Compound  Case  Functional  Remark  Quadrupole coupling C_Q of ⁶⁷Zn [MHz]
InGaZnO4 (amorphous, quench rate = 3 K/ps)  Zn atom (bonded to 4 O; 2.42 Å from the defect) (the lower in coupling of 2 such) at interstitial H (charge +1; as a hydroxyl; nearest metals In at 2.3 Å, Zn at 2.4 Å, Zn at 2.4 Å, Ga at 2.7 Å and In at 2.8 Å)  LAK on r2SCAN geometries  such values missed their lab check; a learned potential made the glass; includes a lasting rearrangement of the glass; the sign means little, as η is near 1  22.6